Computed values

- Rb3TaS2Se2 in Fmm2: PET-OMAD-S (machine-learned potential) G_Hill 5.80 GPa, Hill Young's modulus E_H 15.54 GPa, Hill-averaged Poisson ratio 0.340, longitudinal sound velocity v_l (polycrystalline) 2.423 km s⁻¹, transverse elastic wave velocity in the polycrystal 1.192 km s⁻¹, Debye temperature derived from elastic moduli 123.6 K
- PbFr2Cl4 in I4/mmm: HSE lattice parameter along the a axis 5.702 Å, c 17.78 Å, ρ 4.568 g cm⁻³, mean nearest-neighbor separation 3.041 Å